Formula  Case  Functional  Remark  Shortest distance from the molecule's Ta to an inhibitor's H [angstrom]  Ta height of the precursor above the pristine layer's top heavy atom [angstrom]  sum of the Bader net atomic charges over the adsorbed molecule [e]
amorphous SiO₂ with 4.1 OH/nm²  pentakis(dimethylamido)tantalum adsorbed on a full inhibitor layer of (dimethylamino)trimethylsilane (bound by SiMe3(NMe2) + H* → SiC3H9* + C2H7N; 2.8 per nm²), 1.45 nm² cell  r2SCAN+rVV10  one patch of a glass that a learned potential made; the slab has a lower form  3.33  3.0  0.02
bare Cu(111)  TaCl5 adsorbed on a full inhibitor layer of butanethiol (bound by BuSH → C4H9S* + ½ H2; 6.1 per nm²), 1.48 nm² cell  r2SCAN+rVV10  -  2.75  3.5  -0.27